{"formula": "rhombohedral Zn2SnSiO6", "sg": "No. 146", "case": "+1.2% equibiaxial strain in (0001)", "xc": "DFT (r2SCAN)", "conduction-band effective mass [m_0]": 0.27}
{"formula": "hexagonal InAl2N3", "sg": "No. 186", "case": "shear strain of +1.12% between the [1-100] and [0001] directions", "xc": "HSE06@PBE", "calculated direct band gap [eV]": 2.443}
{"formula": "orthorhombic CoFe", "sg": "No. 65", "case": "ε_[001] = +1%, uniaxial", "xc": "DFT (PBEsol)", "spin polarisation of the electronic states near the Fermi level [%]": -63.89, "applied uniaxial stress (σ > 0 for tension) [GPa]": 2.516}
{"formula": "orthorhombic MgCoO2", "sg": "No. 31", "xc": "DFT (PBEsol)", "remark": "not the ground state", "formation energy [eV per atom]": -1.6}